With PBEsol, with HSE06's band energies, we obtain for RbRhTe$_2$ [#164] a momentum relaxation time τ$_m$ of electrons of 82 fs, an electron mobility along the highest-mobility axis (full matrix elements) of 610 cm²/(V s), a thermopower magnitude at an electron density of 10¹⁸ cm⁻³ from the same model of 470 μV K⁻¹, a m*$_{DOS}$ (electrons, HSE06 bands) of 1.02 m_e, a basal-plane electron mobility (tetragonal, trigonal or hexagonal crystal) of 610 cm²/(V s) and a μ$_w$ (n-type) of 490 cm²/(V s).